Compound & Case & Theory & Remark & U_eff (q = 0) [eV] \\
\hline
interstitially incorporated C close to where the SiO$_{2}$ film meets the 4H-SiC(11-20) substrate & interface 1, 4.7 Å inside the a-SiO$_{2}$, the +2 charge state binding to 2 O and 1 Si, the -2 state to 1 O and 2 Si & HISS & one site in one model; includes a wider rearrangement of the stack; the defect moves or rebonds away from this site; not converged with the cell's size; its depth differs with its charge; the same calculation in HSE06 missed its lab check & 1.65 \\